Calculated properties

hybrid DFT (HSE06) gives the Si vacancy neighboring Mg on the Si site in 4H-silicon carbide (on the hexagonal site of Si and the quasi-cubic site of Si, net spin 2 μB at charge -2 and 3 μB at charge -3) (remark: the same atoms are lower as another defect; the spin is unsure; may be a broken-symmetry spin state; the pair isn't bound at some charges; such energies were too low in their lab check) an E$_{em}$^vert (e⁻ capture, initial q = -2) of 0.74 eV, a vertical optical transition energy for electron ionization at q = -3 of 1.22 eV, an E$_{em}$ for hole capture at q = -3 (vertical, if radiative) of 1.92 eV and an optical ionization energy (vertical) for hole detrapping from charge -2 of 2.40 eV.
DD-r2SCAN gives Ga on the Zr site in m-zirconia (net spin 1 μB at charge 0 and 0 μB at charge -1) (remark: the same atoms are lower as another defect; such values missed their lab check) an E$_{em}$^vert (e⁻ capture, initial q = 0) of 3.28 eV.
HISS predicts that Au on the Ti site in rutile (titanium dioxide) (net spin 1 μB at charge 0 and 0 μB at charge -1, in a metastable form at charge 0 and -1) (remark: one charge is never the lowest (negative U); depends on the cell's size; the host also self-traps holes; a lower state was found; such values missed their lab check) has an E$_{em}$ for hole capture at q = -1 (vertical, if radiative) of 1.11 eV and an optical ionization energy (vertical) for hole detrapping from charge 0 of 3.12 eV.
HISS gives the Ga vacancy neighboring N on the O site in monoclinic gallium oxide (on the Ga site with 4 O neighbours at a mean 1.84 Å and the O site with 3 Ga neighbours at a mean 1.87 Å, net spin 0 μB at charge +2 and 1 μB at charge +1) (remark: one charge is never the lowest (negative U); the same atoms are lower as another defect; it has rearranged away from the named sites; such values missed their lab check) an E$_{em}$^vert (e⁻ capture, initial q = +2) of 0.43 eV and a vertical optical transition energy for electron ionization at q = +1 of 3.99 eV.
HISS predicts that the H interstitial neighboring Al on the Zr site in ordered Hf$_{0.5}$Zr$_{0.5}$O$_2$ [Pc, monoclinic] (net spin 1 μB at charge -1 and 0 μB at charge -2, in a metastable form at charge -1) (remark: one charge is never the lowest (negative U); the host also self-traps holes; such values missed their lab check) has an E$_{em}$ for hole capture at q = -2 (vertical, if radiative) of 0.97 eV and an optical ionization energy (vertical) for hole detrapping from charge -1 of 5.64 eV.
hybrid DFT (HSE06) predicts that the O interstitial neighboring Te at a substitutional site in silicon (net spin 1 μB at charge +1 and 0 μB at charge 0) (remark: depends on the cell's size; such energies were too low in their lab check) has an E$_{em}$^vert (e⁻ capture, initial q = +1) of 0.09 eV, a vertical optical transition energy for electron ionization at q = 0 of 0.11 eV, an E$_{em}$ for hole capture at q = 0 (vertical, if radiative) of 1.03 eV and an optical ionization energy (vertical) for hole detrapping from charge +1 of 1.05 eV.
DD-r2SCAN predicts that the N vacancy neighboring Hf on the Al site in aluminum nitride (net spin 0 μB at charge +2 and 1 μB at charge +1) (remark: the pair isn't bound at some charges; such values missed their lab check) has an E$_{em}$^vert (e⁻ capture, initial q = +2) of 2.59 eV, a vertical optical transition energy for electron ionization at q = +1 of 4.11 eV, an E$_{em}$ for hole capture at q = +1 (vertical, if radiative) of 2.54 eV and an optical ionization energy (vertical) for hole detrapping from charge +2 of 4.06 eV.
hybrid DFT (HSE06) gives the N vacancy neighboring Ti on the Si site in β-silicon nitride [P6$_3$/m, hexagonal] (on the N site with 3 Si neighbours at a mean 1.73 Å, net spin 0 μB at charge +3 and 1 μB at charge +2, in a metastable form at charge +2) (remark: it has rearranged away from the named sites; one charge is never the lowest (negative U); such energies were too low in their lab check) an E$_{em}$^vert (e⁻ capture, initial q = +3) of 3.75 eV, a vertical optical transition energy for electron ionization at q = +2 of 5.15 eV, an E$_{em}$ for hole capture at q = +2 (vertical, if radiative) of 0.61 eV and an optical ionization energy (vertical) for hole detrapping from charge +3 of 2.01 eV.
HISS predicts that the In vacancy neighboring Ga on the In site in c-indium oxide (on the In site with 6 O neighbours at a mean 2.19 Å and the In site with 6 O neighbours at a mean 2.19 Å, net spin 1 μB at charge -2 and 0 μB at charge -3, in a metastable form at charge -3) (remark: one charge is never the lowest (negative U); the host also self-traps holes; such values missed their lab check) has an E$_{em}$ for hole capture at q = -3 (vertical, if radiative) of 1.23 eV.
DD-r2SCAN predicts that the N interstitial neighboring Ti on the Hf site in monoclinic hafnium oxide (net spin 0 μB at charge -1 and 1 μB at charge -2, in a metastable form at charge -2) (remark: one charge is never the lowest (negative U); such values missed their lab check) has an E$_{em}$^vert (e⁻ capture, initial q = -1) of 0.98 eV and a vertical optical transition energy for electron ionization at q = -2 of 3.19 eV.
HISS predicts that Re on the Ti site in antiferrodistortive strontium titanate (net spin 2 μB at charge +1 and 3 μB at charge 0) (remark: depends on the cell's size; may include a distortion of the host itself; such values missed their lab check) has an E$_{em}$^vert (e⁻ capture, initial q = +1) of 0.20 eV, a vertical optical transition energy for electron ionization at q = 0 of 2.27 eV, an E$_{em}$ for hole capture at q = 0 (vertical, if radiative) of 1.78 eV and an optical ionization energy (vertical) for hole detrapping from charge +1 of 3.86 eV.
HISS gives Os on the Mg site in magnesium oxide (net spin 1 μB at charge +1 and 0 μB at charge 0) (remark: such values missed their lab check) an E$_{em}$^vert (e⁻ capture, initial q = +1) of 2.33 eV, a vertical optical transition energy for electron ionization at q = 0 of 4.84 eV, an E$_{em}$ for hole capture at q = 0 (vertical, if radiative) of 2.97 eV and an optical ionization energy (vertical) for hole detrapping from charge +1 of 5.48 eV.